Calculated properties

Pd6Sr2As5 (No. 139)
functional: DFT-r2SCAN
N(EF): 0.48 per eV per atom